Crystal  Symmetry  Method  Result
orthorhombic NaSi6  Cmcm  r2SCAN  average Na Bader charge 0.84 e; average Si Bader charge -0.14 e
Rb2Cu(H2P2O7)2·2H2O  P-1  r2SCAN  electron DOS mass m_de 16 mₑ; effective density of states in the conduction band at 300 K 1.6e+21 cm^-3; CB1–CB2 separation within the CBM spin channel 3.10 eV; spin splitting between the conduction band edges 3.10 eV; DOS effective mass m*_DOS (holes) 11 mₑ; effective DOS N_v (T = 300 K) 9.7e+20 cm^-3
orthorhombic HgCa2SrF8  Pmmm  r2SCAN  Ca quadrupolar coupling magnitude 0.452 MHz; highest Ca NQR frequency 0.096 MHz
HfTaIr  Pmmn  r2SCAN  hafnium 5d occupation number per atom 3.0; centroid of the occupied Hf 5d PDOS (E_F = 0) -2.58 eV; tantalum 5d occupation number per atom 4.0; centroid of the occupied Ta 5d PDOS (E_F = 0) -2.38 eV; iridium 5d occupation number per atom 7.9; centroid of the occupied Ir 5d PDOS (E_F = 0) -3.45 eV
monoclinic Ru2Sc2Y3  C2/m  r2SCAN  44 component of the elastic stiffness tensor in Voigt notation 35.3 GPa; 55 component of the elastic stiffness tensor in Voigt notation 18.3 GPa; 66 component of the elastic stiffness tensor in Voigt notation 33.3 GPa; 15 component of the elastic stiffness tensor in Voigt notation -9.4 GPa; 25 component of the elastic stiffness tensor in Voigt notation -12.3 GPa; 35 component of the elastic stiffness tensor in Voigt notation 6.8 GPa
orthorhombic SnAg5La6  Immm  r2SCAN  average La Bader charge 1.32 e; average Ag Bader charge -1.27 e; average Sn Bader charge -1.55 e
monoclinic Al3Zn2La  C2/m  r2SCAN  unscreened plasma frequency 3.50 eV; rms electron group velocity at E_F 5.46 ×10⁵ m/s; electrical resistivity times electron MFP 23.9 ×10⁻¹⁶ Ω m²; smallest principal plasma frequency 2.45 eV; plasma frequency along the direction where it is highest 4.22 eV; resistivity × MFP along the best axis 17.5 ×10⁻¹⁶ Ω m²
orthorhombic Mn4V3Ge  Pmmm  r2SCAN  mean V Bader volume 12.0 Å³; mean Mn Bader volume 14.1 Å³; mean Ge Bader volume 17.6 Å³